Simulation summary

Task: estimate the r2SCAN result for a Zn atom (bonded to 5 O; 2.91 Å from the defect) at interstitial H (charge -1; as a hydroxyl; nearest metals Zn at 2.3 Å, In at 2.6 Å, Zn at 2.9 Å, In at 2.9 Å and Ga at 2.9 Å) in amorphous InGaZnO4 of low density (5.53 g/cm³) (remark: not checked against measurements; a learned potential made the glass; metals trap two of the electrons, and in HSE06 such forms are almost never as stable as charge +1; without the cell's charged background, about 0.2 eV higher per unit of positive charge; with the core hole its sign may differ).
Answer: initial-state Zn 1s binding-energy shift (relative to its element's mean in the defect-free film) -0.13 eV and initial-state Zn 1s binding-energy shift (relative to the same atom without the defect) 0.03 eV

Task: estimate the r2SCAN result for a Zn atom (bonded to 4 O; 3.49 Å from the defect) at an O vacancy holding one H (charge -1; as H on metal; the missing O was bonded to 1 In and 3 Zn; nearest metals Ga at 1.5 Å, In at 1.8 Å, Zn at 2.5 Å, Zn at 2.6 Å and Zn at 3.3 Å) in amorphous In-Ga-Zn-O (In:Ga:Zn = 1:1:4) (remark: not checked against measurements; a learned potential made the glass; metals trap two of the electrons, and in HSE06 such forms are almost never as stable as charge +1; without the cell's charged background, about 0.2 eV higher per unit of positive charge; with the core hole its sign may differ).
Answer: initial-state Zn 1s binding-energy shift (relative to its element's mean in the defect-free film) 0.15 eV and initial-state Zn 1s binding-energy shift (relative to the same atom without the defect) 0.00 eV